Computed values

The initial uptake of tricarbonyl(2,3-dimethylbutadiene)ruthenium after the inhibitor acetic acid (100 Pa; a layer with a one-molecule gap in each cell wherever it stays) on bare Ru(0001) versus amorphous SiO2 with 4.1 OH per nm² (precursor at 10 Pa) was studied in transition-state theory on rev-vdW-DF2//r²SCAN+rVV10 (no better than guessing on published processes) (remark: this method missed its lab check on sticking probabilities; first steps on ideal surfaces, not a film's selectivity; one patch of a glass that a learned potential made; the limits are for a further step that takes 1 s or no time; the slab has a lower form; this approach missed its lab check on selectivity; uptake on Ru(0001) is rough; uptake on SiO2 may be too high), where its lower bound on log10(r_uptake on Ru(0001) / r_uptake on SiO₂) at 150 °C equals -14.5 and its upper limit of log10 of the uptake rate on Ru(0001) over that on SiO₂ at 150 °C equals -12.7.